Calculated properties

## Cl1 F5 H4 (I4, tetragonal)
r2SCAN+D4 results
formation enthalpy: -1.35 eV per atom

## AgAlS2 (R-3m)
r2SCAN+rVV10 results
magnetic moment per atom: 0.00 μB per atom